First-principles data

formula & space group & theory & remark & formation energy [eV per atom] \\
\hline
Ag2Ga2MgSr & P-3m1, no. 164 & OFR2 & doubtful: it includes the strain energy of another functional's geometry & -0.31 \\
CaGeZn & P63/mmc, no. 194 & DFT (PBEsol) & - & -0.56 \\
Cd2SSe2Sn2Te & Cm, no. 8 & r²SCAN+rVV10 & doubtful: it includes the strain energy of another functional's geometry & -0.44 \\
Nb2Re2S7Te & Pm, no. 6 & DFT-LDA & doubtful: it includes the strain energy of another functional's geometry & -0.98 \\